Ti adatom on W(211) by transition-state theory on RPBE with PBEsol's prefactor (remark: the same calculation in r2SCAN+rVV10 missed its lab check on barriers; the prefactor is assumed, and may be tenfold off) => rate per path of exchange with a surface atom (25 °C) 9.2e-23 s⁻¹, rate per path of exchange with a surface atom (100 °C) 8.3e-16 s⁻¹, rate per path of exchange with a surface atom (250 °C) 7.1e-08 s⁻¹, rate per path of exchange with a surface atom (400 °C) 0.0018 s⁻¹
In(NH2)2(NH3)-NHIn(NH2)2(NH3) + H2O2(aq) In-N bond-cleavage step without O-O scission, on a cluster model of InN, 3 additional explicit water molecules, 1 M etchant, pathway in which the metal first binds the incoming group by B3LYP-D4/C-PCM (remark: this method missed its lab check; the metal has fewer neighbors than in many solids, so may react far more easily than its film; the metal may hold too few waters; ωB97M-V's barriers on metals are below measured ones; forms with a further bridge, which can be much lower, were left out) => Gibbs energy rise at 25 °C (between the two points that set ωB97M-V's barrier) 46.8 kJ/mol
HfO2 in Pca21, Ta on Hf's site, charge -2, spin 1/2, about C1 symmetry, nucleus: O with 2 Hf at 2.03 to 2.10 Å and 1 Ta at 2.08 Å, 2.08 Å from the atom with the most spin by PBEsol on HSE06 geometries (remark: this charge is never the stable one; the electron may be partly the host's own) => isotropic ¹⁷O hyperfine coupling a -1.93 MHz, axial ¹⁷O hyperfine coupling b (A∥ = a + 2b) -4.65 MHz, quadrupole coupling eQVzz/h of ¹⁷O 2.40 MHz, net spin on the atom (in its Voronoi cell) 0.048 electrons
a free-standing (001) film of 6 cation layers cut from antipolar orthorhombic (Pbca) ZrO2, indexed on a 10.1 × 5.3 × 5.1 Å cell, bare, doped with 1 Ti for Zr per 53 Å² cell, dopants in the outermost cation layer by LDA on r2SCAN+rVV10 geometries (remark: the same calculation in r2SCAN+rVV10 missed its lab check) => segregation energy from the film's middle (negative if favorable) -0.900 eV per Ti
aqueous cleavage of the Al-O bond of [AlF2(H2O)3-OH2]⁺ by water, model with 3 extra explicit waters, water-for-water substitution in pure water by r2SCAN-D4/SMD//B3LYP-D4 (remark: this method missed its lab check; the change with temperature is unreliable; ωB97M-V's barriers on metals are below measured ones) => log10 of the Eyring rate per bond in s⁻¹ (80 °C, in pure water) 7.0
bixbyite In2O3 in Ia-3, no. 206, Sn-O pair (Sn_In–O_i), ground-state configuration in each charge state by HSE06 (remark: the pair may not be bound; the supercell may bias an open shell's anisotropy; not checked against measurements) => transition level above the valence band top at a hydrostatic volume change of -1.5% (+2/+1) 0.365 eV, transition level above the valence band top at a hydrostatic volume change of +1.5% (+2/+1) 0.462 eV, transition level above the valence band top at -2% biaxial strain in the (001) plane in the most favourable orientation (+2/+1) 0.335 eV, transition level above the valence band top at +2% biaxial strain in the (001) plane in the most favourable orientation (+2/+1) 0.463 eV, transition level above the valence band top at -1% strain under uniaxial stress along [110] in the most favourable orientation (+2/+1) 0.406 eV, transition level above the valence band top at +1% strain under uniaxial stress along [110] in the most favourable orientation (+2/+1) 0.432 eV
BN in F-43m, Ti on B's site, charge -1, spin 1, about Td symmetry, nucleus: B with 4 N at 1.49 to 1.59 Å, 2.61 Å from the atom with the most spin, mean of 12 alike by HSE06 => quadrupole coupling eQVzz/h of ¹¹B -0.67 MHz, field-gradient asymmetry η 0.74, net spin on the atom (in its Voronoi cell) 0.013 electrons, net s spin on the atom (in its PAW sphere) 0.003 electrons, net p spin on the atom (in its PAW sphere) 0.004 electrons
protonic defect bonded to O at the (110) 180° domain wall of ferroelectric orthorhombic Hf0.5Zr0.5O2 (space group Pca2₁), tetragonal pattern flipped across the wall, polar layers aligned, layered cation order alternating along c, q = +1, site (0.25, 0.75, 0.25) in the non-polar parent cell, 3-coordinated O site, 74 Å² of wall per defect, O passing through the cation plane as the wall moves by LDA on r2SCAN+rVV10 geometries (remark: not checked against measurements; depends on the cell's width) => barrier for the same area of wall without the defect 0.257 eV
bare GaN(10-10) following hydrogen adsorption, 12.2 × 10¹⁴ cm⁻² H added, reaction 1/2 H2(g) → H(surface), simulation cell with a 0.99 nm² cross-section parallel to the surface by RPA@PBEsol//r2SCAN+rVV10 (remark: not checked against measurements) => mean reaction energy (from zero up to this coverage) -0.86 eV
a CuInP2S6-type monolayer of CuInP2Se6, at +4% biaxial strain, uniform polarization reversal at fixed lattice, starting with the dipole pointing up, s is the path length over all atoms by r2SCAN+rVV10 (remark: not checked against measurements) => height of the mobile cation above the layer's middle at s = 0.39 Å 1.06 Å, height of the mobile cation above the layer's middle at s = 0.76 Å 0.78 Å, height of the mobile cation above the layer's middle at s = 1.28 Å 0.45 Å, height of the mobile cation above the layer's middle at s = 1.63 Å 0.32 Å, height of the mobile cation above the layer's middle at s = 2.07 Å 0.17 Å, height of the mobile cation above the layer's middle at s = 2.48 Å 0.00 Å
inward hopping of O atoms at the RhAl(110) surface with Al/Rh termination, 1.3 O atoms/nm², from the lowest-energy site within 2.15 Å below the surface to the lowest-energy site at a depth of 2.15–4.3 Å by RPBE + harmonic transition-state theory on rescaled rev-vdW-DF2 geometries and vibrations (remark: not checked against measurements) => log10 of the rate constant in s⁻¹ (200 °C) 8.4, log10 of the rate constant in s⁻¹ (300 °C) 9.1, log10 of the rate constant in s⁻¹ (400 °C) 9.7
indium zinc oxide (amorphous, 1 In per 1 Zn), Zn atom (bonded to 4 O at 1.98 to 2.03 Å), non-defective cell, melt-quench realization 5 by r²SCAN (remark: such values missed their lab check; a learned potential made the glass) => quadrupole coupling C_Q of ⁶⁷Zn 19.0 MHz, field-gradient asymmetry η 0.14
cubic TiN (titanium nitride) in Fm-3m, no. 225, Cr incorporated on the Ti sublattice (Cr_Ti) by PBEsol on r2SCAN geometries (remark: not checked against measurements) => solution energy (against bulk Cr and bulk Ti) 2.91 eV
tetragonal HfSiO4 in I41/amd, no. 141, Zn incorporated on the Hf sublattice (Zn_Hf), total spin moment of 1 μB in the -1 charge state and 0 μB in the -2 charge state by HSE06 (remark: one charge is never the lowest (negative U); the carrier changes its orbital on the way; such barriers missed their lab check, and real ones can be far lower) => Marcus capture barrier (hole capture at charge -2) 0.00 eV
RuAl (CsCl-type) Σ7(321)[-111] STGB with Ti substituted for Ru, solute coverage 3.0 atoms/nm² by PBEsol + Landauer transport (remark: the same calculation in r2SCAN missed its lab check on pure metals' clean boundaries; the solute changed the boundary's structure; may not be converged) => specific resistance added to the clean boundary's 0.36 fΩ m², specific resistance 1.42 fΩ m², mean electron reflection probability 66.1 %, Landauer conductance per area 0.4641 ×10¹⁵ S/m²
Co impurity at the fcc Rh Σ9 (221)[1-10] symmetric tilt GB, solute in place of Rh, solute density per area 4.62 nm⁻² by r2SCAN + Landauer transport (remark: this method missed its lab check on pure metals' clean boundaries; the functionals differ widely on the added resistance; what a magnetic solute adds depends strongly on the functional; may not be converged) => specific resistance of one spin channel alone (spin up) 0.929 fΩ m², specific resistance of one spin channel alone (spin down) 0.959 fΩ m²
aqueous-phase Si–N bond scission by F⁻/NH4⁺ in the SiN_x model cluster Si(NH2)F2-NHSiH3, 1 M pre-complexed etchant, +3 explicit H2O, associative route by PBE0-D3(BJ)/SMD//B3LYP-D4 (remark: this method missed its lab check) => Gibbs energy of the reactant complex relative to the separated reactants (25 °C) 20.4 kJ/mol, Gibbs energy of the first intermediate relative to the separated reactants (adduct, 25 °C) -4.1 kJ/mol, Gibbs energy of the second transition state relative to the separated reactants (H transfer, 25 °C) 2.8 kJ/mol, Gibbs energy of the second intermediate relative to the separated reactants (adduct, 25 °C) -12.0 kJ/mol, Gibbs energy of the third transition state relative to the separated reactants (Si-O forms and H transfer, 25 °C) 21.0 kJ/mol, Gibbs energy of the third intermediate relative to the separated reactants (adduct, 25 °C) -21.5 kJ/mol
IrO(hfac)* → Ir(hfac)* + O* over Ir(100), hfac: hexafluoroacetylacetonate by RPBE//rev-vdW-DF2 (remark: this method puts whole depositions too far uphill) => reaction energy (each species adsorbed separately) 0.01 eV
amorphous oxide with a metal composition of In:Ga:Zn = 1:1:2, Zn atom (with a share of the trapped electrons; neighbours O at 1.97, 2.05 and 2.12 Å; nearest metal In at 2.60 Å; 2.46 Å from the defect) at interstitial H (charge -1; as a hydroxyl; nearest metals Zn at 2.5 Å, Zn at 2.5 Å, Zn at 2.7 Å, Ga at 2.8 Å and In at 3.1 Å) by r²SCAN (remark: not checked against measurements; a learned potential made the glass; it may ionize in a larger cell; metals trap two of the electrons, and in HSE06 such forms are almost never as stable as charge +1; includes a lasting rearrangement of the glass; without the cell's charged background, about 0.2 eV higher per unit of positive charge; with the core hole its sign may differ) => initial-state Zn 1s binding-energy shift (relative to its element's mean in the defect-free film) 0.47 eV, initial-state Zn 1s binding-energy shift (relative to the same atom without the defect) 0.54 eV
the reaction SiBr3Cl* → SiBr2Cl* + Br* on Sc/Si-terminated ScSi(010) (axes c < a < b) by harmonic transition-state theory on optB88-vdW//rev-vdW-DF2 (remark: the same calculation in rev-vdW-DF2 missed its lab check on barriers; it probably has a faster way to split; the saddle is mainly another motion than the bond's breaking) => log10 of the forward rate constant in s⁻¹ (200 °C) 12.2, log10 of the forward rate constant in s⁻¹ (300 °C) 12.2, log10 of the forward rate constant in s⁻¹ (400 °C) 12.2, log10 of the backward rate constant in s⁻¹ (300 °C, per site at unit coverages) 0.0, log10 of the reaction probability per collision from the gas (300 °C) 0.0
the reaction SiH2I2* → SiHI2* + H* on Si-terminated C54-TiSi2(111) precovered with 4.4 CH3CH(CH3)O per nm², 1.36 nm² cell by harmonic transition-state theory on r2SCAN+rVV10//rev-vdW-DF2 (remark: the same calculation in rev-vdW-DF2 missed its lab check on clean surfaces' barriers; the layer has a lower arrangement that the search missed; the surface itself rearranges; counts from the reactant's rearranged layer; the top may be too high, as its layer is in a higher form than the reactant's; the search may have missed a lower arrangement of the layer) => log10 of the reaction probability per collision from the gas (300 °C, if the layer doesn't block it) -21.3
vapor-phase conversion of Pt(CH3)2 into PtH(SiCl3)(CH3)2 via SiHCl3 oxidative addition by ωB97M-V//ωB97X-D3(BJ) (remark: this method missed its lab check on transition metals' reaction enthalpies; a species has a lower, rearranged form; the bond is only partly broken in the product) => reaction enthalpy at 298 K -96.9 kJ/mol, Gibbs energy of reaction at 100 °C and 1 bar -36.5 kJ/mol, Gibbs energy of reaction at 200 °C and 1 bar -19.5 kJ/mol, Gibbs energy of reaction at 300 °C and 1 bar -2.5 kJ/mol, Gibbs energy of reaction at 400 °C and 1 bar 14.4 kJ/mol
gaseous Ir(iPr-amd)(C2H4), name: (N,N'-diisopropylacetamidinato)(ethylene)iridium by binary-encounter-Bethe (BEB) theory on Hartree-Fock orbitals with an ωB97M-V threshold (remark: not checked against measurements) => total electron-impact ionization cross section at 8 eV 0.466 Å², total electron-impact ionization cross section at 10 eV 1.46 Å², total electron-impact ionization cross section at 12 eV 3.01 Å², total electron-impact ionization cross section at 15 eV 6.34 Å², total electron-impact ionization cross section at 20 eV 14.0 Å², total electron-impact ionization cross section at 30 eV 25.4 Å²
bare Ru(0001) slab, C atom (in C7H9Ru; bonded to 3 C and Ru) of the adsorbed product of the step Ru(EtCp)2 → Ru(EtCp)* + EtCp*, 0.99 nm⁻² coverage by r2SCAN on r2SCAN+rVV10 geometries (remark: the product may have lower forms) => Bader charge of C (ground state) -0.08 e, Bader charge of C (with the core hole, counting its charge) -1.19 e, adsorbate's gain of Bader electrons with the core hole (which overstates the charge transfer) 0.87